DFT results

Hf4AlPb in I422, tetragonal; r²SCAN+rVV10 (remark: doubtful); alloy formation enthalpy from the I4/mcm parent compounds Hf2Pb and Hf2Al -25.49 meV per atom